r²SCAN gives CsCrS2 (space group R-3m) a max. atomic spin moment m_s of 2.884 Bohr magnetons.

PET-MAD-S 1.6 (machine-learned potential) gives In3P2Sb (space group C2221) a volume of 28.5 Å^3/atom.

HSE06@PBE gives a (10-10) slab of wurtzite ZnSe (14.0 Å thick layer) a conduction band minimum below the vacuum level of 3.73 eV. When ZnSe (F-43m) is measured, the electron affinity is 4.09 eV (300 K).

GGA-PBE predicts that Ba4Hf2Zr2S11O (space group I4/mmm) has a formation energy of -1.94 eV per atom.

GGA-PBEsol predicts that the (100) surface of TiNbGe2Si2 (space group C2) (6.4 Å film) has a work function of 4.29 eV.

GGA-PBEsol predicts that Pt substituting for Co in FeCoNi (space group I4mm) (1 in 9) has a near-Fermi-level density of states (DOS, window half-width ≈ 0.4 eV) of 1.091 states/eV per atom, a spin polarization P close to the Fermi level of -49.60 %, a M_tot per cell of 42.2 Bohr magnetons and a max. atomic spin moment m_s of 2.580 Bohr magnetons.

LDA gives a neutral Al vacancy in AlGaO3 (space group R3c) (40-atom cell) a M_tot per cell of 3 Bohr magnetons and a max. atomic spin moment m_s of 0.452 Bohr magnetons.

WC gives a (11-20) slab of MnCo (space group P-6m2) (3.7 Å thick layer) (remark: doubtful) a work function of 4.33 eV.

GGA-PBE predicts that the (100) surface of ZrHfO4 (space group I-4m2) (6.0 Å film) has an ionization potential (IP) of 6.45 eV.

HSE06@PBE predicts that a (10-10) slab of 4H-SiC (hydrogen-terminated film, 8.0 Å thick) has an ionization potential (IP) of 5.62 eV.

LDA predicts that the (110) surface of TiCoBi (space group F-43m) (4.2 Å film) has an ionization potential (IP) of 4.35 eV.

rev-vdW-DF2 predicts that WTeSe (space group P63mc) has a ΔE_mix vs. P63/mmc WTe2 and P63/mmc WSe2 of 29.04 meV atom⁻¹.

LDA gives a neutral Ta vacancy (site 1 of 4) in Ta5NbN6 (space group Cm) (24-atom cell, from the pure elements) (remark: doubtful: it includes the strain energy of another functional's geometry) a formation enthalpy of 5.77 eV.

GGA-PBEsol predicts that the neutral V_Nb defect in ordered Ta0.6Nb0.4C (space group C2/m) (calculated in a cell of 30 atoms) has an average outward relaxation of the first-neighbor shell around the defect of 0.032 Å and a largest host-atom relaxation distance of 0.099 Å.

LDA predicts that Ba4Si5Ge3 (space group C2) (remark: doubtful: it includes the strain energy of another functional's geometry) has a formation energy of -0.46 eV per atom.

GGA-PBE gives the neutral V_S defect (next to 1 Be) in Cd2Be2S3Te (space group P3m1) (calculated in a cell of 32 atoms) a largest host-atom relaxation distance of 0.907 Å.

GGA-PBE predicts that Au3Cu2BiIn2Sn (space group P3m1) has a formation energy of -0.05 eV per atom.

r²SCAN predicts that the neutral Cu_i defect in SnC (space group R3m) (calculated in a cell of 32 atoms) has a near-Fermi-level density of states (DOS, window half-width ≈ 0.4 eV) of 0.114 states/eV per atom.

GGA-PBEsol predicts that a slab model of the (101) surface of CaCo2As2 (thickness ≈ 11 Å, indices referred to the ordered cell, Sb substituted for the outermost As) has a total magnetic moment per atom of 0.01 Bohr magnetons per atom.

GGA-PBEsol gives the Hf_Ti defect (site 1 of 2) in Ti3W3C5 (space group Cm) (1/9 substitution) a substitution energy E_sub of 0.30 eV.

GGA-PBEsol predicts that the (11-20) surface of Cr3Te2Se (space group P-6m2) (5.7 Å film) has a surface energy σ of 0.57 J m-2.

SCAN gives Al3BiO6 (space group R3) a formation energy of -2.72 eV per atom.

PET-MAD-S 1.6+D3(BJ) (machine-learned potential) predicts that a neutral Bi-on-Sb antisite (site 3 of 3) in BiSbTe3 (space group P1) (30-atom cell, from the pure elements) has a formation enthalpy of -0.33 eV.

PBEsol0 predicts that the neutral Al_Ga defect (site 1 of 2) in ordered Ga0.4Al0.6As (space group P1) (calculated in a cell of 30 atoms) has a calculated width of the largest electronic gap close to E_F of 2.620 eV and a calculated ε(lowest unoccupied) − ε(highest occupied) of 2.620 eV.